Formula  Space group  Functional  Result
Pd12HfY3  P4/mmm  DFT (r2SCAN)  spectral reflectance R(λ) at 450 nm 60 %; spectral reflectance R(λ) at 550 nm 54 %; spectral reflectance R(λ) at 633 nm 51 %; spectral reflectance R(λ) at 650 nm 50 %
MnTl2RbCl6  P21/c  r²SCAN+U+rVV10  E_hull 88 meV per atom; mass density 4.40 g/cm³; ΔHf (incl. SOC) -1.383 eV/atom